At the DFT-LDA level, In2S3 (Imm2) shows an energy per atom referenced to the I41/amd structure of 62.50 meV per atom.
According to MACE-MPA-0 (machine-learned potential), Zn3CSe (#47) has a G_VRH of 18.10 GPa and a VRH Young's modulus of 48.64 GPa.
According to HSE, SiGe (#51) has a calculated energy gap of 1.0 eV. As measured, Si0.5Ge0.5 (alloy, amorphous) has an optical gap of 1.43 eV (film, hydrogenated a-Si,Ge:H, about 50 at.% Ge, magnetron sputtered, Tauc plot).
According to EAM (force field), η2-CuAl (#12) (under biaxial strain of +1% in the (001) plane) has an energy difference ΔE with respect to the unstrained lattice of 2.285 meV per atom and a mean in-plane stress σ∥ (positive = tensile) of 2.701 GPa.
According to optB88-vdW, ReWS3Se (#156) (remark: without LO-TO splitting) has a highest phonon wavenumber at q = 0 (without LO–TO splitting) of 422 cm-1.
According to GGA-PBE, Cu4CaLi (#65) (under biaxial strain of +0.5% in the (100) plane) has a maximum distance from Cu to its first-shell neighbors of 3.046 Å and an out-of-plane strain ε⊥ for the (100) orientation of -0.377 %.
At the PET-OMat-S (machine-learned potential) level, Fe2Co3Ni3 (P-4m2) shows a G_VRH of 87.08 GPa, a VRH Young's modulus of 224.1 GPa, a single-crystal elastic constant C11 of 235.6 GPa, a single-crystal elastic constant C12 of 135.5 GPa, a single-crystal elastic constant C13 of 149.3 GPa and a single-crystal elastic constant C33 of 237.7 GPa.
According to GGA-PBE, Nb2Ti5N7 (#12) (+2.25% (010) biaxial strain, out-of-plane dimension fixed) has a N(E) within ~0.4 eV of EF of 0.474 states/eV per atom, an energy difference ΔE with respect to the unstrained lattice of 20.22 meV per atom and a mean in-plane stress σ∥ (positive = tensile) of 13.70 GPa.